DFT results

1. amorphous Ge26Sb12Se43S19: r2SCAN+rVV10 (remark: a learned potential made the glass) volumetric mass density 4.221 g/cm³, Young's modulus of elasticity 19.3 GPa, mean coordination number 2.67, average bond length 2.419 Å, formation energy per atom -0.215 eV per atom
2. melt-quenched amorphous SnO2-Ga2O3-In2O3-ZnO (20.4 mol% Ga2O3, 20.4 mol% In2O3 and 16.9 mol% ZnO, balance SnO2): r2SCAN+rVV10 (remark: a learned potential made the glass) volumetric mass density 6.346 g/cm³, Young's modulus of elasticity 113 GPa, cation coordination number (mean) 5.29, average bond length 2.048 Å, formation energy per atom -1.82 eV per atom
3. melt-quenched amorphous La0.88Si0.12O1.17N0.26: r2SCAN+rVV10 (remark: a learned potential made the glass) volumetric mass density 5.940 g/cm³, Young's modulus of elasticity 75.3 GPa, cation coordination number (mean) 5.95, average bond length 2.410 Å, formation energy per atom -3.18 eV per atom
4. melt-quenched amorphous Hf0.81Al0.19O1.23N0.45: r2SCAN+rVV10 (remark: a learned potential made the glass) volumetric mass density 8.914 g/cm³, Young's modulus of elasticity 171 GPa, cation coordination number (mean) 5.83, average bond length 2.084 Å, formation energy per atom -3.05 eV per atom
5. melt-quenched amorphous In0.66Zn0.19Sn0.15O1.48: r2SCAN+rVV10 (remark: a learned potential made the glass) volumetric mass density 6.583 g/cm³, Young's modulus of elasticity 105 GPa, cation coordination number (mean) 5.33, average bond length 2.116 Å, formation energy per atom -1.74 eV per atom
6. melt-quenched amorphous B2O3-Al2O3-GeO2 (37.4 mol% Al2O3 and 13.1 mol% GeO2, balance B2O3): r2SCAN+rVV10 (remark: a learned potential made the glass) volumetric mass density 2.429 g/cm³, Young's modulus of elasticity 60.6 GPa, cation coordination number (mean) 3.71, average bond length 1.612 Å, formation energy per atom -2.70 eV per atom
7. melt-quenched amorphous Al2O3/In2O3-doped SnO2 (9.7 mol% Al2O3 and 4.6 mol% In2O3): r2SCAN+rVV10 (remark: a learned potential made the glass) volumetric mass density 6.136 g/cm³, Young's modulus of elasticity 133 GPa, cation coordination number (mean) 5.70, average bond length 2.043 Å, formation energy per atom -1.96 eV per atom
8. melt-quenched amorphous Si0.69Al0.31O1.53N0.21: a learned potential volumetric mass density 2.482 g/cm³, atomic density 74.26 atoms/nm³, mean coordination number (CN) of cations 4.057